First-principles data

r2SCAN+SOC run on Zr2AuB2 in Cmmm finished: heat of formation = -0.83 eV per atom
GGA-PBEsol run on NaLi2AcP2 in P-3m1, -1.5% biaxial strain in the (0001) plane (remark: without LO-TO splitting) finished: maximum zone-center phonon frequency (no LO-TO splitting) = 397 1/cm
PET-OMat-S (machine-learned potential) run on CaCo2O6 in P-31m, +2.25% uniaxial strain along [11-20] finished: lowest ω_opt(Γ) (< 0 if imaginary) = 165.8 1/cm
HISS run on YNiHgSn2 in I-4m2 (remark: without LO-TO splitting) finished: maximum zone-center phonon frequency (no LO-TO splitting) = 219 1/cm
r2SCAN+D4 run on Ga3Al2Bi2Sb3 in C2 finished: V/N = 29.9 Å^3/atom
PET-OMat-S (machine-learned potential) run on TaMo5 in Cmmm, at 15 GPa finished: lowest ω_opt(Γ) (< 0 if imaginary) = 168.3 1/cm
LAK run on Heusler MgPd2In finished: V/N = 17.7 Å^3/atom
HSE run on stannite-type MgCu2SnS4 finished: lattice parameter a = 5.550 angstrom, c = 10.86 angstrom, mass per unit volume = 3.954 g/cm3, average nearest-neighbor distance = 2.363 angstrom, avg. distance from Cu to its 4 NNs = 2.338 angstrom
SevenNet-0 (machine-learned potential) run on LuSbS4 in C2/c finished: lowest ω_opt(Γ) (< 0 if imaginary) = 65.91 1/cm
r²SCAN run on ordered Mg0.5Zn0.5S in P3m1, +2% uniaxial strain along [1-100] finished: lattice parameter a = 3.961 angstrom, c = 6.353 angstrom, mass per unit volume = 3.000 g/cm3, average nearest-neighbor distance = 2.368 angstrom, shortest S nearest-neighbour distance = 2.338 angstrom, longest center-to-vertex distance in the S coordination polyhedron = 2.463 angstrom
GGA-PBEsol run on BaLaZn2Sn2 in P-3m1 finished: calculated band gap = 0.00 eV
GGA-PBEsol run on SrPd2Au in R-3m finished: electron-phonon resistivity at 300 K = 9.8 uOhm cm
GGA-PBEsol run on 2H-YCuO2, -0.5% biaxial strain in the (0001) plane finished: lowest ω_opt(Γ) (< 0 if imaginary) = 37.56 1/cm, average ε∞ = 5.079, n_avg (long-wavelength limit, mean over directions) = 2.254, linear birefringence (e-ray index minus o-ray index) = -0.131
r²SCAN run on delafossite CuScO2 in R-3m finished: density of states N(E) averaged over approximately EF ± 0.2 eV = 0.732 states/eV per atom, mean Fermi velocity ⟨vF⟩ = 2.067 10⁵ m/s, spin polarization near the Fermi level = -63.75 %, highest spin moment of any atom = 0.796 μ_B
GGA-PBEsol run on Cs5H3F2 in C2/m finished: calculated minimum direct band gap = 2.745 eV
r²SCAN run on ordered In0.75Al0.25Sb0.25As0.75 in Cm finished: heat of formation = -0.38 eV per atom
PBEsol+SOC run on half-Heusler MgPtSn finished: calculated band gap = 0.00 eV
r²SCAN run on Cs2SnCl3I in I4mm finished: calculated minimum direct band gap = 1.784 eV
rVV10 run on HgSnS2 in P63mc finished: C13 = 19.23 GPa, C33 = 79.99 GPa, C44 = 5.02 GPa, Hill-averaged Poisson ratio = 0.390
HSE run on ZrAgZn2 in F-43m finished: density of states N(E) averaged over approximately EF ± 0.2 eV = 0.317 states/eV per atom, mean Fermi velocity ⟨vF⟩ = 7.564 10⁵ m/s, VRH shear modulus G = 32.48 GPa, VRH-averaged elastic modulus E = 88.49 GPa, C11 = 127.8 GPa, C12 = 96.66 GPa
r²SCAN run on AlB2N3 in Cmc21, at 4 GPa finished: lattice parameter a = 2.711 angstrom, lattice parameter b = 14.57 angstrom, c = 4.337 angstrom, mass per unit volume = 3.515 g/cm3, average nearest-neighbor distance = 1.604 angstrom, shortest B nearest-neighbour distance = 1.554 angstrom
WC run on GaSc2BP4 in Pm finished: density of states N(E) averaged over approximately EF ± 0.2 eV = 0.210 states/eV per atom
PET-OMat-S (machine-learned potential) run on CsSbCl6 in R-3, -1.2% biaxial strain in the (0001) plane finished: V/N = 34.0 Å^3/atom
vdW-DF2 run on AsGaO2S in P4mm finished: conduction-band effective mass = 0.23 m₀